Relaxed structures from a DFT study of interstitial O near the interface of HfSiO4 on Si(001)

They can include metastable forms and reference structures, such as a clean host or a free molecule. Learned potentials proposed many of the starting structures, and made any amorphous part.

A periodic cell (H4Hf19O89Si123, charge +1, net moment 1 μB), relaxed in r2SCAN:
235
Lattice="10.8885 0 0 0 10.8885 0 -1.2979 0.0441 32.6726" pbc="T T T"
Si 2.215 2.814 0.439
Si 4.694 5.807 0.377
Si 5.52 10.168 0.46
O 9.251 1.805 0.584
Si 7.367 8.634 0.616
Si 10.262 0.487 0.728
Si 2.38 7.829 0.703
Si 7.884 2.656 0.894
Si 10.424 4.786 1.673
Si 6.346 6.843 1.742
Si 6.283 1.216 1.754
Si 3.596 4.199 1.77
Si 9.102 9.633 1.842
O 8.081 3.944 1.927
Si 3.736 9.402 1.866
Si 1.106 1.419 1.955
Si 0.895 6.677 2.102
Si 7.611 5.238 2.954
Si 4.944 2.687 3.076
Si 7.77 0.085 3.245
Si 10.753 2.933 3.212
Si 10.431 8.211 3.218
Si 2.412 10.832 3.204
Si 5.1 8.129 3.295
Si 2.428 5.486 3.383
Si 9.07 6.675 4.399
Si 9.189 1.548 4.47
Si 6.32 4.049 4.504
Si 3.708 1.344 4.567
Si 0.966 9.544 4.554
Si 6.468 9.542 4.6
Si 1.115 4.117 4.744
Si 3.762 6.852 4.702
Si 5.095 0.017 5.939
Si 10.523 0.102 5.853
Si 7.786 2.79 5.883
Si 10.5 5.484 5.905
Si 7.809 8.094 5.878
Si 2.413 2.68 6.019
Si 5.1 5.437 5.975
Si 2.338 8.223 5.962
Si 9.186 9.54 7.191
Si 0.99 1.359 7.33
Si 6.476 1.388 7.265
Si 3.759 4.08 7.335
Si 9.153 4.126 7.286
Si 0.976 6.838 7.28
Si 6.466 6.804 7.326
Si 3.72 9.569 7.32
Si 2.36 5.468 8.625
Si 10.54 8.226 8.622
Si 7.829 10.881 8.593
Si 2.369 0.025 8.7
Si 5.146 2.744 8.662
Si 10.52 2.754 8.655
Si 7.834 5.469 8.697
Si 5.088 8.185 8.667
Si 3.775 1.404 10.013
Si 9.157 1.358 9.991
Si 1.03 4.116 10.005
Si 3.712 6.815 10.017
Si 9.203 6.869 10.014
Si 1.011 9.527 10.037
Si 6.485 9.551 10.009
Si 6.472 4.096 10.057
Si 5.137 0.042 11.366
Si 7.809 2.696 11.4
Si 2.442 2.79 11.362
Si -0.309 5.503 11.352
Si 5.093 5.476 11.385
Si 2.373 8.169 11.412
Si 7.839 8.199 11.4
Si -0.363 10.902 11.354
Si 1.061 1.384 12.615
Si 9.206 4.117 12.646
Si 6.454 6.833 12.746
Si 3.789 9.559 12.702
Si 6.445 1.36 12.831
Si 3.786 4.129 12.809
Si 1.026 6.81 12.808
Si 9.189 9.567 12.781
Si -0.263 2.767 13.92
Si 2.405 0.049 13.991
Si 7.816 5.403 14.03
Si -0.357 8.186 14.148
Si 5.138 8.254 14.124
Si 5.118 2.759 14.225
Si 2.433 5.487 14.191
Si 7.815 10.876 14.198
Si 9.284 1.46 15.29
Si 1.029 4.044 15.411
Si 9.06 6.828 15.415
Si 1.118 9.572 15.393
Si 3.642 1.388 15.491
Si 3.831 6.883 15.535
Si 6.573 4.08 15.574
Si 6.497 9.499 15.673
Si -0.157 0.206 16.6
Si -0.519 5.317 16.575
Si 5.598 5.888 16.707
Si 8.338 2.981 16.802
Si 2.72 8.544 16.807
Si 4.883 10.805 16.811
Si 1.993 2.451 16.877
Si 7.305 7.549 16.883
O 9.335 4.225 17.246
O 0.88 1.282 17.358
O 3.829 9.661 17.518
H 9.956 10.359 17.63
O 0.304 6.197 17.667
O 5.361 0.824 18.1
O 8.208 2.072 18.124
H 5.216 5.534 18.096
O 2.07 8.222 18.278
O 2.37 2.981 18.362
O 7.642 7.542 18.497
Hf 0.602 7.17 19.305
O 3.174 0.657 19.633
Si 4.808 1.01 19.604
O 9.939 8.575 19.779
O -0.288 0.47 19.857
Hf 3.21 9.427 19.872
Hf 8.862 1.747 19.968
Hf 1.547 2.114 19.991
O 9.833 5.893 20.018
O 4.178 7.747 20.054
O 5.124 2.458 20.226
O -0.1 3.265 20.155
O 4.364 5.065 20.231
O 7.541 0.405 20.32
O 1.972 6.26 20.316
Hf 8.278 7.306 20.347
O 1.296 9.231 20.354
O 8.343 3.654 20.495
Si -0.203 9.857 20.516
O 5.232 10.546 20.469
Si 9.742 4.4 20.739
Si 3.546 6.389 20.712
Si 4.282 3.643 20.994
O 2.745 3.182 21.096
O 7.639 8.996 21.271
Si 6.649 10.364 21.436
O 7.096 6.245 21.672
O 1.432 0.967 21.911
O 9.348 1.677 22.143
O 3.205 9.757 22.061
O -0.595 9.921 22.082
O -0.869 4.74 22.308
O 3.668 6.602 22.294
O 9.347 7.37 22.375
O 4.961 3.92 22.478
O 5.774 9.234 22.601
Si 2.713 0.295 22.724
O 6.935 0.543 22.676
O 3.916 1.323 22.935
Si 8.033 1.645 23.153
Si 9.73 6.042 23.24
Hf 7.394 8.013 23.188
Hf -0.144 0.408 23.323
Hf 6.603 5.077 23.324
Hf 4.169 8.2 23.329
O 7.261 3.048 23.417
O 5.786 6.959 23.906
Hf 4.777 2.634 24.131
O 8.315 5.873 24.067
O 2.14 7.978 24.05
O 1.895 10.9 24.111
O 0.121 6.16 24.207
O 8.929 0.978 24.382
O 7.885 9.118 24.682
Si 1.421 6.791 24.916
O -0.183 10.013 24.963
O 5.801 1.295 25.097
O 5.776 4.399 25.235
O 4.022 9.243 25.183
O 3.225 3.118 25.264
O 2.559 5.669 25.258
Hf 1.782 9.427 25.716
Hf 8.913 10.288 25.809
Si 2.712 4.344 26.181
O 1.028 7.661 26.227
Si 5.996 1.087 26.657
Si 4.571 9.308 26.709
O 1.256 4.182 26.907
O 7.504 0.574 26.99
O -1.007 1.184 26.983
O 5.744 8.25 27.082
O 5.04 10.788 27.141
Hf 5.867 4.419 27.232
O 1.271 10.638 27.214
O 5.869 2.484 27.444
O 9.061 9.128 27.412
O 3.762 4.494 27.459
O 3.216 9.071 27.552
Si 0.276 0.776 27.829
O 7.727 4.764 28.003
O 1.219 1.986 28.447
O 5.252 6.16 28.574
Si 5.867 7.669 28.613
Hf 8.478 1.076 28.712
Hf 0.814 4.087 28.759
O -1.118 3.227 28.857
Si 8.549 8.864 28.909
Si 8.925 4.617 29.028
O -0.693 5.651 28.998
O 7.446 7.663 29.018
O -0.539 0.278 29.179
O 3.571 0.8 29.179
O 1.849 5.753 29.528
O 7.909 10.247 29.472
O 4.966 8.534 29.619
Si 2.345 1.663 29.67
O 5.606 3.957 29.705
Hf 3.848 5.01 29.695
Hf 3.389 9.722 29.662
O -1.023 8.494 29.839
O 2.562 3.285 29.907
O 7.445 2.111 30.021
O 1.615 8.814 29.956
Hf 0.427 7.097 30.292
Si 6.816 3.437 30.625
O 1.523 0.71 30.701
O 8.3 4.472 30.66
Hf 0.111 10.17 30.845
O 3.974 5.414 31.582
O -0.582 5.984 31.59
O 3.781 10.186 31.575
O -0.137 3.44 31.888
H 6.478 8.299 31.908
O -1.263 0.114 31.966
O 6.304 3.437 32.135
Si 9.611 4.628 32.073
O 0.295 8.501 32.081
H 1.985 2.137 32.394
O 2.137 6.853 32.583

A periodic cell (H4Hf19O89Si123, charge +2), relaxed in HSE06:
235
Lattice="10.8885 0 0 0 10.8885 0 -1.2979 0.0441 32.6726" pbc="T T T"
Si 4.669 5.799 0.386
Si 2.247 2.772 0.459
Si 5.531 10.21 0.469
O 9.316 1.821 0.625
Si 7.369 8.674 0.63
Si 2.308 7.792 0.726
Si 10.304 0.468 0.757
Si 7.994 2.716 0.915
Si 10.255 4.565 1.682
Si 6.321 6.883 1.728
Si 6.336 1.294 1.812
Si 3.589 4.196 1.784
O 8.485 4.261 1.812
Si 3.727 9.393 1.869
Si 9.094 9.652 1.87
Si 1.155 1.376 1.981
Si 0.752 6.621 2.115
Si 7.624 5.398 3.019
Si 4.948 2.717 3.1
Si 10.419 8.238 3.244
Si 2.451 10.814 3.237
Si 7.777 0.094 3.281
Si -0.078 2.843 3.273
Si 5.085 8.138 3.303
Si 2.367 5.467 3.365
Si 9.206 1.514 4.512
Si 6.369 4.046 4.482
Si 9.09 6.733 4.468
Si 3.729 1.349 4.589
Si 0.989 9.539 4.573
Si 6.456 9.546 4.612
Si 3.733 6.839 4.673
Si 1.12 4.105 4.777
Si 10.543 0.083 5.881
Si 7.809 2.789 5.894
Si 5.107 5.441 5.941
Si 10.507 5.479 5.93
Si 7.792 8.119 5.916
Si 5.103 0.021 5.96
Si 2.429 2.675 6.041
Si 2.347 8.21 5.972
Si 9.196 9.54 7.215
Si 1.001 1.355 7.345
Si 6.487 1.392 7.273
Si 3.786 4.081 7.329
Si 9.157 4.128 7.303
Si 0.986 6.835 7.294
Si 6.45 6.801 7.328
Si 3.724 9.566 7.327
Si 2.379 5.465 8.621
Si -0.342 8.219 8.633
Si 7.838 10.886 8.601
Si 2.374 0.019 8.709
Si 5.157 2.745 8.665
Si 10.528 2.752 8.661
Si 7.827 5.47 8.698
Si 5.087 8.185 8.673
Si 3.781 1.404 10.01
Si 9.164 1.361 9.996
Si 1.043 4.114 9.998
Si 3.715 6.815 10.02
Si 9.202 6.866 10.012
Si 1.015 9.524 10.043
Si 6.49 9.551 10.006
Si 6.476 4.096 10.061
Si -0.303 5.5 11.339
Si 5.142 0.042 11.357
Si 7.813 2.696 11.399
Si 2.448 2.789 11.357
Si 5.096 5.477 11.382
Si 2.376 8.167 11.411
Si 7.842 8.199 11.394
Si -0.36 10.901 11.353
Si 1.065 1.385 12.607
Si 9.212 4.118 12.634
Si 6.457 6.835 12.737
Si 3.794 9.56 12.69
Si 6.446 1.358 12.822
Si 3.789 4.129 12.802
Si 1.026 6.805 12.797
Si 9.189 9.567 12.773
Si -0.263 2.768 13.906
Si 2.413 0.051 13.975
Si 7.82 5.404 14.012
Si -0.356 8.182 14.128
Si 5.141 8.255 14.109
Si 5.122 2.759 14.212
Si 2.436 5.486 14.177
Si 7.81 10.872 14.185
Si 9.277 1.459 15.269
Si 1.029 4.047 15.393
Si 9.059 6.829 15.395
Si 1.121 9.567 15.361
Si 3.645 1.391 15.475
Si 3.835 6.886 15.514
Si 6.579 4.082 15.552
Si 6.493 9.496 15.659
Si -0.158 0.198 16.558
Si -0.52 5.32 16.553
Si 5.603 5.89 16.679
Si 8.338 2.981 16.784
Si 2.72 8.548 16.787
Si 4.879 10.806 16.799
Si 1.985 2.445 16.851
Si 7.308 7.55 16.864
O 9.335 4.225 17.207
O 0.882 1.269 17.296
O 3.821 9.666 17.494
O 0.29 6.198 17.65
H 9.968 10.352 17.596
O 5.351 0.819 18.09
O 8.21 2.087 18.113
H 5.214 5.527 18.063
O 2.341 2.968 18.339
O 2.067 8.227 18.252
O 7.649 7.544 18.473
Hf 0.604 7.175 19.282
O 3.173 0.667 19.628
Si 4.805 1.017 19.594
O -0.305 0.476 19.843
O 9.939 8.578 19.768
Hf 3.207 9.437 19.857
Hf 8.85 1.76 19.96
Hf 1.551 2.131 19.991
O 9.834 5.901 20.011
O 4.171 7.759 20.027
O 5.117 2.468 20.207
O -0.107 3.268 20.155
O 4.367 5.081 20.219
O 7.525 0.424 20.321
O 1.976 6.274 20.293
Hf 8.28 7.317 20.327
O 1.292 9.244 20.323
O 8.346 3.667 20.493
Si -0.205 9.865 20.496
O 5.224 10.555 20.462
Si 9.745 4.41 20.732
Si 3.545 6.405 20.69
Si 4.285 3.658 20.977
O 2.75 3.199 21.081
O 7.627 9.002 21.256
Si 6.641 10.369 21.424
O 7.101 6.262 21.666
O 1.426 0.981 21.903
O 9.328 1.681 22.146
O 3.195 9.766 22.054
O -0.591 9.931 22.061
O -0.867 4.752 22.298
O 3.667 6.632 22.268
O 9.338 7.378 22.368
O 4.963 3.927 22.46
O 5.766 9.234 22.593
Si 2.701 0.302 22.713
O 6.929 0.53 22.677
O 3.901 1.325 22.942
Si 8.015 1.64 23.152
Si 9.724 6.049 23.228
Hf 7.388 8.019 23.169
Hf -0.159 0.418 23.303
Hf 6.601 5.091 23.299
Hf 4.162 8.207 23.326
O 7.219 3.029 23.417
O 5.783 6.959 23.886
O 2.13 7.976 24.045
Hf 4.799 2.629 24.107
O 8.312 5.869 24.051
O 1.874 10.901 24.092
O 0.111 6.164 24.2
O 8.916 0.978 24.379
O 7.884 9.101 24.684
Si 1.41 6.792 24.908
O -0.201 10.026 24.952
O 5.794 1.294 25.108
O 5.792 4.409 25.23
O 3.984 9.229 25.213
O 3.258 3.136 25.255
O 2.545 5.673 25.259
Hf 1.744 9.433 25.685
Hf 8.892 10.287 25.797
Si 2.723 4.346 26.167
O 1.016 7.665 26.213
Si 5.981 1.087 26.663
Si 4.543 9.308 26.732
O 1.274 4.159 26.898
O 7.486 0.568 27.005
O -1.027 1.176 27.006
O 5.708 8.245 27.11
O 5.028 10.787 27.145
Hf 5.865 4.418 27.206
O 1.253 10.63 27.204
O 5.863 2.489 27.447
O 9.048 9.143 27.421
O 3.767 4.507 27.457
O 3.21 9.08 27.606
Si 0.263 0.761 27.83
O 7.716 4.743 28.036
O 1.21 1.967 28.45
O 5.256 6.143 28.599
Si 5.851 7.661 28.632
Hf 8.469 1.054 28.715
Hf 0.822 4.071 28.74
O -1.108 3.219 28.865
Si 8.543 8.857 28.909
Si 8.932 4.599 29.027
O -0.693 5.635 29.02
O 7.432 7.667 29.023
O -0.544 0.263 29.187
O 3.563 0.779 29.195
O 1.836 5.732 29.547
O 7.918 10.234 29.499
Si 2.335 1.643 29.667
Hf 3.844 5.001 29.698
O 4.953 8.507 29.657
Hf 3.383 9.703 29.675
O 5.594 3.947 29.765
O -1.026 8.469 29.835
O 2.553 3.267 29.898
O 7.45 2.101 30.045
O 1.608 8.787 30.008
Hf 0.405 7.068 30.313
Si 6.825 3.426 30.634
O 1.516 0.689 30.699
O 8.326 4.443 30.679
Hf 0.105 10.144 30.837
O 3.94 5.415 31.596
O -0.594 5.939 31.639
O 3.798 10.214 31.597
H 6.484 8.346 31.924
O -1.241 0.094 32
O -0.133 3.415 31.96
Si 9.587 4.57 32.047
O 0.253 8.468 32.095
O 6.369 3.471 32.172
H 2.007 2.099 32.4
O 2.092 6.827 32.64

A periodic cell (H4Hf19O89Si123, charge +2), relaxed in HSE06:
235
Lattice="10.8885 0 0 0 10.8885 0 -1.2979 0.0441 32.6726" pbc="T T T"
O 3.401 6.745 0.005
O 9.218 1.417 0.347
Si 4.679 5.769 0.42
Si 2.189 2.741 0.485
Si 5.465 10.086 0.476
Si 7.807 2.085 0.571
Si 2.293 7.752 0.72
Si 7.331 8.604 0.671
Si 10.348 0.241 0.752
Si 10.188 4.685 1.684
Si 3.583 4.159 1.785
Si 6.227 6.913 1.833
Si 6.204 1.112 1.882
O 8.571 4.908 1.889
Si 3.632 9.393 1.872
Si 9.092 9.528 1.916
Si 1.048 1.388 1.995
Si 0.786 6.586 2.126
Si 4.976 2.75 3.114
Si 7.659 5.598 3.116
Si 10.681 2.885 3.223
Si 2.405 10.865 3.236
Si 7.79 0.033 3.299
Si 4.993 8.191 3.34
Si 10.447 8.185 3.303
Si 2.386 5.45 3.382
Si 9.161 1.525 4.518
Si 6.417 4.106 4.474
Si 3.721 1.38 4.586
Si 9.066 6.823 4.607
Si 0.984 9.559 4.589
Si 6.417 9.554 4.646
Si 1.057 4.106 4.743
Si 3.706 6.839 4.711
Si 10.521 0.104 5.885
Si 7.783 2.806 5.909
Si 5.112 5.453 5.949
Si 5.077 0.05 5.976
Si 2.393 2.706 6.024
Si 10.49 5.49 5.963
Si 2.323 8.22 5.998
Si 7.768 8.19 5.999
Si 0.989 1.373 7.346
Si 6.46 1.419 7.292
Si 3.759 4.108 7.322
Si 9.144 4.131 7.324
Si 0.964 6.85 7.321
Si 3.708 9.579 7.341
Si 9.175 9.6 7.263
Si 6.433 6.817 7.359
Si 7.816 0.044 8.637
Si 2.367 5.487 8.636
Si 2.356 0.035 8.715
Si 5.123 2.772 8.671
Si 10.518 2.764 8.677
Si 7.814 5.481 8.715
Si 5.07 8.203 8.694
Si 10.521 8.241 8.651
Si 3.761 1.421 10.018
Si 9.149 1.392 10.023
Si 1.031 4.133 10.01
Si 3.698 6.835 10.039
Si 9.183 6.883 10.028
Si 6.474 9.572 10.022
Si 6.452 4.114 10.07
Si 0.997 9.543 10.054
Si -0.316 5.519 11.35
Si -0.376 0.03 11.367
Si 5.124 0.063 11.368
Si 7.794 2.723 11.415
Si 2.433 2.806 11.368
Si 5.08 5.496 11.396
Si 2.358 8.188 11.424
Si 7.826 8.217 11.408
Si 1.05 1.402 12.617
Si 9.196 4.142 12.646
Si 6.442 6.852 12.748
Si 3.778 9.58 12.7
Si 6.432 1.377 12.833
Si 3.775 4.145 12.811
Si 1.012 6.824 12.808
Si 9.176 9.583 12.785
Si -0.278 2.786 13.911
Si 2.398 0.068 13.985
Si 7.806 5.425 14.025
Si -0.37 8.2 14.14
Si 5.127 8.273 14.115
Si 5.109 2.777 14.222
Si 2.421 5.502 14.184
Si 7.798 10.89 14.193
Si 9.266 1.476 15.275
Si 1.016 4.061 15.398
Si 9.048 6.846 15.404
Si 1.109 9.585 15.372
Si 3.634 1.406 15.481
Si 3.824 6.901 15.517
Si 6.566 4.099 15.561
Si 6.482 9.511 15.662
Si -0.169 0.219 16.569
Si -0.532 5.334 16.557
Si 5.59 5.908 16.686
Si 8.326 2.998 16.788
Si 2.712 8.56 16.787
Si 4.87 10.819 16.8
Si 1.977 2.461 16.854
Si 7.296 7.566 16.867
O 9.323 4.242 17.216
O 0.871 1.289 17.311
O 3.813 9.678 17.499
O 0.286 6.211 17.65
H 9.953 10.374 17.605
O 5.349 0.829 18.09
O 8.2 2.099 18.114
H 5.201 5.549 18.07
O 2.345 2.983 18.34
O 2.068 8.231 18.255
O 7.64 7.559 18.476
Hf 0.604 7.18 19.283
O 3.173 0.672 19.629
Si 4.805 1.022 19.594
O -0.302 0.481 19.842
O 9.941 8.583 19.766
Hf 3.207 9.44 19.846
Hf 8.851 1.765 19.955
Hf 1.551 2.136 19.983
O 9.833 5.906 20.008
O 4.17 7.762 20.032
O -0.109 3.271 20.148
O 5.118 2.471 20.21
O 4.367 5.081 20.215
O 7.529 0.426 20.317
O 1.975 6.274 20.291
Hf 8.281 7.322 20.322
O 1.293 9.249 20.323
O 8.345 3.671 20.493
Si -0.203 9.87 20.494
O 5.227 10.559 20.458
Si 9.744 4.413 20.727
Si 3.544 6.404 20.687
Si 4.283 3.66 20.975
O 2.748 3.202 21.079
O 7.633 9.006 21.253
Si 6.646 10.372 21.418
O 7.103 6.265 21.66
O 1.431 0.985 21.901
O 3.2 9.769 22.047
O 9.333 1.687 22.14
O -0.587 9.936 22.059
O -0.863 4.754 22.293
O 3.669 6.622 22.267
O 9.341 7.38 22.366
O 4.962 3.93 22.459
O 5.77 9.236 22.585
Si 2.71 0.305 22.705
O 6.937 0.53 22.674
O 3.909 1.328 22.933
Si 8.02 1.644 23.145
Si 9.725 6.05 23.223
Hf 7.392 8.022 23.164
Hf -0.15 0.426 23.294
Hf 6.6 5.095 23.289
Hf 4.165 8.207 23.309
O 7.217 3.028 23.413
O 5.786 6.96 23.878
O 8.312 5.869 24.044
O 2.133 7.971 24.034
Hf 4.81 2.626 24.104
O 1.886 10.903 24.086
O 0.111 6.163 24.197
O 8.926 0.989 24.373
O 7.888 9.107 24.677
Si 1.412 6.788 24.9
O -0.188 10.032 24.944
O 5.798 1.281 25.1
O 5.795 4.408 25.224
O 3.997 9.215 25.199
O 3.269 3.133 25.256
O 2.544 5.667 25.253
Hf 1.757 9.427 25.667
Hf 8.902 10.296 25.778
Si 2.727 4.344 26.164
O 1.022 7.665 26.204
Si 5.988 1.078 26.656
Si 4.569 9.276 26.713
O 1.277 4.148 26.893
O 7.508 0.596 26.993
O -0.988 1.162 26.995
O 5.724 8.198 27.087
O 5.075 10.746 27.134
Hf 5.856 4.405 27.196
O 1.289 10.607 27.207
O 5.823 2.479 27.432
O 9.056 9.158 27.403
O 3.766 4.517 27.456
O 3.24 9.056 27.595
Si 0.299 0.744 27.823
O 7.717 4.693 28.03
O 1.252 1.951 28.433
O 5.274 6.129 28.619
Si 5.879 7.643 28.619
Hf 8.508 1.032 28.699
Hf 0.834 4.042 28.736
O -1.099 3.178 28.88
Si 8.568 8.846 28.891
Si 8.934 4.558 29.022
O -0.692 5.592 29
O 7.463 7.65 28.998
O -0.505 0.25 29.183
O 3.629 0.775 29.178
O 1.844 5.697 29.547
O 7.952 10.218 29.5
Si 2.389 1.627 29.641
O 5 8.515 29.639
Hf 3.42 9.692 29.646
Hf 3.852 5 29.719
O 5.585 3.927 29.776
O -0.985 8.443 29.784
O 2.579 3.248 29.898
O 7.444 2.074 29.991
O 1.66 8.736 29.976
Hf 0.41 7.027 30.294
Si 6.835 3.396 30.597
O 1.585 0.644 30.656
O 8.292 4.415 30.671
Hf 0.193 10.079 30.782
O 3.961 5.408 31.62
O -0.612 5.913 31.599
O 3.799 10.163 31.591
O -0.19 3.405 32.002
H 6.439 8.251 31.97
O 0.289 8.385 32.041
O -1.111 10.787 32.041
Si 9.55 4.578 32.075
O 6.356 3.285 32.151
H 1.912 2.034 32.407

A periodic cell (H4Hf19O89Si123, charge +1, net moment 1 μB), relaxed in HSE06:
235
Lattice="10.8885 0 0 0 10.8885 0 -1.2979 0.0441 32.6726" pbc="T T T"
O 3.392 6.737 0.018
O 9.171 1.298 0.192
Si 4.667 5.763 0.449
Si 2.157 2.737 0.499
Si 5.471 10.152 0.493
Si 10.306 0.229 0.708
Si 2.293 7.76 0.73
Si 7.296 8.618 0.691
Si 8.085 2.336 0.82
Si 10.143 4.703 1.662
Si 6.282 1.176 1.773
Si 3.579 4.135 1.794
Si 3.612 9.435 1.848
O 8.589 5.173 1.86
Si 6.18 6.947 1.86
Si 9.078 9.523 1.917
Si 0.971 1.401 1.988
Si 0.782 6.584 2.113
Si 4.999 2.708 3.08
Si 7.642 5.671 3.134
Si 10.584 2.899 3.202
Si 2.362 10.889 3.22
Si 7.746 0.041 3.268
Si 4.937 8.226 3.345
Si 10.435 8.18 3.298
Si 2.369 5.439 3.373
Si 6.413 4.102 4.439
Si 9.122 1.509 4.514
Si 3.704 1.391 4.564
Si 9.054 6.853 4.636
Si 0.964 9.564 4.58
Si 6.396 9.567 4.636
Si 1.014 4.099 4.716
Si 3.678 6.837 4.705
Si 10.5 0.107 5.879
Si 7.761 2.809 5.9
Si 5.109 5.453 5.924
Si 5.051 0.06 5.963
Si 2.369 2.713 6
Si 10.474 5.492 5.962
Si 2.301 8.223 5.992
Si 7.744 8.215 6.008
Si 0.974 1.378 7.333
Si 6.435 1.428 7.284
Si 3.741 4.116 7.299
Si 9.126 4.13 7.316
Si 6.416 6.819 7.349
Si 0.945 6.855 7.32
Si 3.692 9.581 7.332
Si 9.157 9.615 7.268
Si 7.796 0.059 8.635
Si 2.356 5.493 8.627
Si 10.501 8.246 8.649
Si 2.34 0.039 8.706
Si 5.099 2.781 8.662
Si 10.505 2.767 8.67
Si 7.798 5.484 8.708
Si 5.054 8.206 8.687
Si 3.744 1.425 10.012
Si 9.136 1.399 10.022
Si 1.02 4.137 10.002
Si 3.685 6.839 10.035
Si 9.168 6.884 10.025
Si 0.983 9.548 10.049
Si 6.46 9.576 10.016
Si 6.435 4.118 10.063
Si -0.327 5.522 11.345
Si -0.389 0.035 11.364
Si 5.11 0.068 11.363
Si 7.78 2.731 11.412
Si 2.419 2.81 11.364
Si 5.068 5.501 11.393
Si 2.345 8.192 11.42
Si 7.812 8.221 11.404
Si 1.039 1.405 12.616
Si 9.185 4.146 12.644
Si 6.432 6.855 12.747
Si 3.767 9.584 12.698
Si 6.42 1.38 12.829
Si 3.765 4.147 12.808
Si 1.001 6.826 12.805
Si 9.165 9.586 12.782
Si -0.288 2.79 13.911
Si 2.388 0.071 13.985
Si 7.798 5.429 14.026
Si -0.379 8.203 14.138
Si 5.119 8.278 14.114
Si 5.1 2.78 14.221
Si 2.412 5.506 14.183
Si 7.787 10.893 14.19
Si 9.256 1.478 15.273
Si 1.01 4.062 15.399
Si 9.042 6.848 15.407
Si 1.101 9.585 15.373
Si 3.627 1.407 15.482
Si 3.818 6.904 15.516
Si 6.56 4.1 15.564
Si 6.477 9.511 15.664
Si -0.179 0.22 16.565
Si -0.536 5.335 16.558
Si 5.585 5.912 16.687
Si 8.323 2.998 16.792
Si 2.708 8.563 16.789
Si 4.866 10.82 16.801
Si 1.971 2.459 16.857
Si 7.294 7.567 16.874
O 9.318 4.244 17.219
O 0.86 1.291 17.306
O 3.81 9.68 17.504
H 9.942 10.381 17.605
O 0.283 6.21 17.653
O 5.351 0.829 18.092
O 8.209 2.098 18.12
H 5.191 5.554 18.07
O 2.342 2.972 18.347
O 2.07 8.229 18.259
O 7.642 7.555 18.484
Hf 0.612 7.173 19.287
O 3.184 0.669 19.638
Si 4.816 1.018 19.6
O -0.283 0.474 19.848
O 9.954 8.578 19.77
Hf 3.218 9.436 19.855
Hf 8.867 1.756 19.959
Hf 1.563 2.131 20
O 9.843 5.899 20.015
O 4.178 7.756 20.033
O 5.131 2.467 20.217
O -0.094 3.269 20.158
O 4.383 5.075 20.225
O 7.546 0.417 20.317
O 1.989 6.264 20.289
Hf 8.289 7.314 20.331
O 1.307 9.239 20.334
O 8.357 3.662 20.494
Si -0.19 9.863 20.503
O 5.243 10.556 20.461
Si 9.754 4.407 20.735
Si 3.556 6.398 20.692
Si 4.3 3.655 20.99
O 2.764 3.201 21.089
O 7.649 9.001 21.258
Si 6.661 10.369 21.426
O 7.12 6.255 21.666
O 1.448 0.979 21.913
O 9.354 1.679 22.136
O 3.218 9.768 22.052
O -0.572 9.929 22.067
O -0.858 4.749 22.301
O 3.678 6.618 22.27
O 9.357 7.377 22.366
O 4.98 3.924 22.471
O 5.788 9.236 22.588
Si 2.728 0.302 22.719
O 6.956 0.534 22.673
O 3.924 1.33 22.941
Si 8.045 1.643 23.146
Si 9.74 6.05 23.228
Hf 7.411 8.021 23.175
Hf -0.129 0.412 23.312
Hf 6.62 5.085 23.311
Hf 4.183 8.203 23.315
O 7.257 3.035 23.415
O 5.802 6.959 23.881
O 2.158 7.967 24.044
Hf 4.809 2.631 24.129
O 8.329 5.879 24.055
O 1.909 10.895 24.1
O 0.131 6.165 24.192
O 8.95 0.989 24.373
O 7.908 9.12 24.671
Si 1.43 6.786 24.905
O -0.169 10.027 24.953
O 5.807 1.281 25.102
O 5.806 4.401 25.23
O 4.033 9.211 25.189
O 3.264 3.129 25.267
O 2.556 5.66 25.255
Hf 1.798 9.417 25.701
Hf 8.926 10.299 25.795
Si 2.733 4.344 26.182
O 1.036 7.659 26.209
Si 6.005 1.073 26.66
Si 4.592 9.261 26.711
O 1.282 4.154 26.905
O 7.531 0.612 26.992
O -0.972 1.151 26.995
O 5.731 8.166 27.08
O 5.116 10.722 27.13
Hf 5.868 4.398 27.221
O 1.29 10.598 27.218
O 5.81 2.471 27.429
O 9.063 9.139 27.396
O 3.777 4.516 27.461
O 3.241 9.061 27.56
Si 0.31 0.743 27.836
O 7.735 4.681 28.019
O 1.272 1.949 28.428
O 5.292 6.112 28.632
Si 5.891 7.627 28.62
Hf 8.521 1.037 28.717
Hf 0.844 4.036 28.752
O -1.087 3.159 28.877
Si 8.583 8.836 28.892
Si 8.941 4.537 29.03
O -0.681 5.572 29
O 7.475 7.642 28.995
O -0.492 0.256 29.194
O 3.655 0.771 29.15
O 7.966 10.209 29.491
Si 2.417 1.619 29.631
O 1.854 5.68 29.564
O 5.005 8.512 29.617
Hf 3.435 9.7 29.675
O 5.594 3.913 29.797
Hf 3.87 4.983 29.758
O -0.965 8.435 29.773
O 2.597 3.236 29.905
O 7.444 2.086 29.963
O 1.685 8.718 29.968
Hf 0.423 7.014 30.31
O 1.624 0.619 30.633
Si 6.832 3.372 30.65
O 8.309 4.407 30.662
Hf 0.22 10.061 30.781
O 3.96 5.41 31.644
O -0.623 5.913 31.596
O 3.811 10.158 31.59
O -0.202 3.41 31.999
H 6.394 8.232 31.995
O 0.303 8.364 32.027
Si 9.532 4.578 32.068
O -1.055 10.742 32.056
O 6.425 3.331 32.194
H 1.857 1.999 32.42
